First-principles data

According to r2SCAN+rVV10, perovskite CaTiO3:La,Sc (1 La_Ca + 1 Sc_Ti per 8 f.u.) (one quasi-random cell, stress-free) (remark: not checked against measurements; the perovskite cell's tilts and polarity may come from its cation order) has a total energy minus the combined energy of 0.875 CaTiO3 and 0.125 LaScO3, each in the perovskite structure of 30.5 meV per formula unit.